First-principles data

* La₂O₃ (302̄) (C2/m): r2SCAN meta-GGA surface energy γ 0.62 J/m2
* MgSb₂S₄ (001) (C2/m): r2SCAN meta-GGA surface energy γ 0.07 J/m2
* Mg₆TiO₈ (001) (Cmcm): r2SCAN meta-GGA surface energy γ 1.06 J/m2
* GaAl2Sb3 (I-4m2), (116) surface: r2SCAN meta-GGA surface energy γ 0.62 J/m2
* Fe₂Co₄Pt₉Al (114) (P4/mmm): r2SCAN meta-GGA surface energy γ 1.88 J/m2
* CoSc₃O₆ (0001) (R3̄), NM calculation: r2SCAN meta-GGA surface energy γ 1.63 J/m2
* Ba10CuB5N12 (I-42m), (001) surface: r2SCAN meta-GGA surface energy γ 0.60 J/m2
* Sc2CI2 (P-3m1), (01-11) surface: r2SCAN+D4 surface energy γ 0.23 J/m2
* SrCaSiO₄ (100) (Pnma): r2SCAN meta-GGA surface energy γ 1.01 J/m2
* B₂SO₆ (022̄1) (R32): r2SCAN+rVV10 surface energy γ 0.16 J/m2
* Li2ZrSnS4 (P2/c), (10-1) surface: r2SCAN+D3 surface energy γ 0.50 J/m2
* Ag₃Al₅S₉ (010) (Cc): r2SCAN+rVV10 surface energy γ 0.77 J/m2
* Ni₃PtN (100) (Pm3̄m): r2SCAN meta-GGA surface energy γ 1.74 J/m2
* KBa₁₅NpW₇O₄₀ (001) (Cm): r2SCAN meta-GGA surface energy γ 0.45 J/m2
* HfNbMoN₃ (011̄2) (R3): r2SCAN meta-GGA surface energy γ 2.98 J/m2
* BaB₂C₂ (101) (P4/mbm): r2SCAN meta-GGA surface energy γ 1.05 J/m2